We ran r2SCAN+U on quadruple perovskite Fe4Cu3NdO12 and found that its formation enthalpy is -1.62 eV per atom.